DFT results

According to r2SCAN+D3(BJ), Zr3S5Te (space group No. 156) ([11-20] axis strained uniaxially by -1.5%) has a mean transverse normal strain of 0.284 %.
According to HSE06, intermetallic Mg4CuGa (space group No. 97) has a density of states N(E) averaged over approximately EF ± 0.2 eV of 0.341 states/eV per atom, a Voigt–Reuss–Hill shear modulus of 19.40 GPa, a VRH-averaged elastic modulus E of 51.56 GPa, an elastic stiffness coefficient c11 of 68.51 GPa, an elastic stiffness coefficient c12 of 60.22 GPa and an elastic stiffness coefficient c13 of 28.44 GPa.